First-principles data

We ran r2SCAN meta-GGA on a Ga atom (bonded to 4 O; 2.95 Å from the defect) at interstitial H (charge -1; as H on metal; nearest metals Ga at 1.6 Å, Ga at 1.7 Å, Ga at 2.8 Å, Ga at 3.0 Å and Ga at 3.1 Å) in amorphous oxide of Ga and Zn in the atomic ratio 5:1 (remark: such values missed their lab check; a learned potential made the glass; usually not the lowest form at this charge; the sign means little, as η is near 1) and found that its quadrupole interaction constant C_Q of the ⁷¹Ga nucleus is -10.0 MHz and its asymmetry ηQ of the quadrupole coupling tensor is 0.96. We ran HSE06 on r²SCAN geometries on a Ga atom (neighbours O at 1.81, 1.84, 1.88 and 1.89 Å; nearest metal Ga at 3.18 Å; 2.4 Å from the defect) at interstitial H (charge +1; as a hydroxyl; nearest metals Ga at 2.4 Å, Ga at 2.7 Å, In at 2.8 Å, In at 2.8 Å and In at 2.8 Å) in amorphous In-Ga oxide (In:Ga = 1:1) (remark: such values missed their lab check; a learned potential made the glass) and found that its quadrupole interaction constant C_Q of the ⁷¹Ga nucleus is -16.2 MHz and its asymmetry ηQ of the quadrupole coupling tensor is 0.32. When a Ga atom (bonded to 4 O; 3.60 Å from the defect) at an O vacancy holding two H (charge 0; as two H on metals; the missing O was bonded to 1 In, 1 Ga and 1 Zn; nearest metals Ga at 1.7 Å, Zn at 2.1 Å, In at 2.3 Å, Ga at 3.3 Å and Ga at 3.7 Å) in amorphous InGaZnO_x (In/Ga/Zn molar ratio 1/4/1) is calculated with LAK on r²SCAN geometries (remark: such values missed their lab check; a learned potential made the glass), the quadrupole interaction constant C_Q of the ⁷¹Ga nucleus is -15.1 MHz. We ran LAK on r²SCAN geometries on a Ga atom (bonded to 4 O; 3.14 Å from the defect) at an O vacancy (charge +2; the missing O was bonded to 4 Zn; nearest metals Zn at 2.2 Å, Zn at 2.6 Å, Zn at 2.8 Å, Ga at 3.1 Å and Zn at 3.3 Å) in amorphous oxide of Ga and Zn in the atomic ratio 1:2 (remark: such values missed their lab check; a learned potential made the glass; includes a lasting rearrangement of the glass) and found that its quadrupole interaction constant C_Q of the ⁷¹Ga nucleus is 17.9 MHz. When a Ga atom (bonded to 5 O; 3.17 Å from the defect) at an O vacancy holding one H (charge -1; as H on metal; the missing O was bonded to 1 In and 2 Ga; nearest metals Ga at 1.6 Å, In at 1.7 Å, Ga at 2.2 Å, Ga at 3.3 Å and In at 3.4 Å) in amorphous In-Ga oxide (In:Ga = 1:5) is calculated with HSE06 on r²SCAN geometries (remark: such values missed their lab check; a learned potential made the glass; metals trap two of the electrons, and in HSE06 such forms are almost never as stable as charge +1; includes a lasting rearrangement of the glass), the quadrupole interaction constant C_Q of the ⁷¹Ga nucleus is 10.1 MHz. We ran LAK on r²SCAN geometries on a Ga atom (bonded to 4 O; 3.63 Å from the defect) at an O vacancy (charge +2; the missing O was bonded to 1 In, 1 Ga and 1 Zn; nearest metals Zn at 2.7 Å, Zn at 2.7 Å, Ga at 2.8 Å, In at 3.1 Å and Ga at 3.6 Å) in amorphous InGaZnO_x (In/Ga/Zn molar ratio 2/1/2) (remark: such values missed their lab check; a learned potential made the glass; includes a lasting rearrangement of the glass) and found that its quadrupole interaction constant C_Q of the ⁷¹Ga nucleus is 19.0 MHz. We ran HSE06 on r²SCAN geometries on a Ga atom (with a share of the trapped electrons; neighbours O at 1.86, 1.88 and 1.89 Å; nearest metal Zn at 2.59 Å; 1.56 Å from the defect) at an O vacancy with one H 2.4 Å away (charge -1; as H on metal; the missing O was bonded to 1 Ga and 2 Zn; the metals nearest to the vacant site are Zn at 1.5 Å, Ga at 1.6 Å, Zn at 1.6 Å, Zn at 3.5 Å and Ga at 3.6 Å) in amorphous InGaZnO4 of low density (5.24 g/cm³) (remark: such values missed their lab check; a learned potential made the glass; metals trap two of the electrons, and in HSE06 such forms are almost never as stable as charge +1) and found that its quadrupole interaction constant C_Q of the ⁷¹Ga nucleus is -9.6 MHz and its asymmetry ηQ of the quadrupole coupling tensor is 0.81. We ran HSE06 on r²SCAN geometries on a Ga atom (with a share of the trapped electrons; neighbours O at 1.86, 1.89 and 1.95 Å; nearest metal Zn at 2.71 Å; 1.67 Å from the defect) at an O vacancy (charge 0; the missing O was bonded to 2 In, 1 Ga and 1 Zn; nearest metals Zn at 1.5 Å, Ga at 1.7 Å, In at 2.2 Å, In at 2.7 Å and In at 3.2 Å) in amorphous InGaZnO_x (In/Ga/Zn molar ratio 3/2/1) (remark: such values missed their lab check; a learned potential made the glass; the sign means little, as η is near 1) and found that its quadrupole interaction constant C_Q of the ⁷¹Ga nucleus is 13.0 MHz and its asymmetry ηQ of the quadrupole coupling tensor is 0.90.